First-principles data

Q: What does BEEF-vdW on rev-vdW-DF2 geometries give for an ordered monolayer of the alcohol C4H10O (R-OH → RO* + H*, R = butyl, H* on a surface anion) on clean AlN(10-10) surface (remark: this kind of calculation missed its lab check)?
A: The packing density with the lowest energy per molecule (out of 2.59, 3.24 and 4.32) is 3.24 molecules/nm².

Q: What does rev-vdW-DF2 give for an ordered monolayer of C6H6O (R-OH → RO* + ½ H2, R = phenyl) on bare Ru(0001) (remark: this kind of calculation missed its lab check; at one density or more, a ring has leant over, and binds through its carbons)?
A: The packing density with the lowest energy per molecule (out of 3.17, 3.97 and 4.54) is 3.97 molecules/nm².

Q: What does optB88-vdW on rev-vdW-DF2 geometries give for an ordered monolayer of the phosphonic acid C6H6F9O3P (R-PO(OH)2 → RPO3H* + H*, R = 1H,1H,2H,2H-perfluorohexyl, H* on a surface anion) on bare GaN(10-10) (remark: this kind of calculation missed its lab check; at one density or more, protons moved, so the layer isn't quite the equation's product)?
A: The packing density with the lowest energy per molecule (out of 2.03, 2.43 and 3.04) is 2.03 molecules/nm².

Q: What does optB88-vdW on rev-vdW-DF2 geometries give for an ordered monolayer of the phosphonic acid C12H27O3P (R-PO(OH)2 → RPO3H* + H*, R = dodecyl, H* on a surface anion) on bare β-Ga2O3(010) (remark: this kind of calculation missed its lab check; at one density or more, protons moved, so the layer isn't quite the equation's product; at one density or more, includes a rearrangement of the surface)?
A: The packing density with the lowest energy per molecule (out of 1.46, 2.91 and 4.37) is 1.46 molecules/nm².

Q: What does BEEF-vdW on rev-vdW-DF2 geometries give for an ordered monolayer of the carboxylic acid C13H23F3O2 (R-COOH → RCOO* + ½ H2, R = 12,12,12-trifluorododecyl) on clean NiAl(110) surface (remark: this kind of calculation missed its lab check)?
A: The packing density with the lowest energy per molecule (out of 2.89, 3.46 and 4.33) is 2.89 molecules/nm².

Task: estimate the rev-vdW-DF2 result for an ordered monolayer of the phosphonic acid C12H11O3P (R-PO(OH)2 → RPO3H* + ½ H2, R = biphenyl-4-yl) on unmodified iridium (111) (remark: this kind of calculation missed its lab check).
Answer: packing density with the lowest energy per molecule (out of 3.93, 4.49 and 5.24) 3.93 molecules/nm²

Q: What does rev-vdW-DF2 give for an ordered monolayer of the amine C18H39N (R-NH2 → RNH2*, R = octadecyl) on bare α-Al2O3(1-102) (remark: this kind of calculation missed its lab check)?
A: The packing density with the lowest energy per molecule (out of 2.74 and 4.11) is 4.11 molecules/nm².

Task: estimate the r2SCAN+rVV10 on rev-vdW-DF2 geometries result for an ordered monolayer of the carboxylic acid C12H22O2 (R-COOH → RCOO* + ½ H2, R = undec-10-enyl) on bare Pt(111) (remark: this kind of calculation missed its lab check).
Answer: packing density with the lowest energy per molecule (out of 3.75, 4.28 and 5) 4.28 molecules/nm²